Q: What does B3LYP-D4/C-PCM with 12 explicit outer waters give for the aqueous [SnCl₃(OH)]²⁻ ion (sawhorse geometry, spin singlet) (remark: a species often fell apart among outer waters)?
A: The mean bond length from Sn to Cl is 2.796 Å, the mean bond length from Sn to hydroxide is 2.124 Å, the number of hydrogen bonds donated to the outer waters is 0.00 and the number of hydrogen bonds accepted from the outer waters is 8.

Task: estimate the B3LYP-D4/C-PCM with 12 explicit outer waters result for aqueous [SnCl2(OH)3(H2O)]⁻ (octahedral, singlet).
Answer: mean bond length from Sn to Cl 2.508 Å, mean bond length from Sn to hydroxide 2.047 Å, mean bond length from Sn to water 2.224 Å, number of hydrogen bonds donated to the outer waters 5 and number of hydrogen bonds accepted from the outer waters 7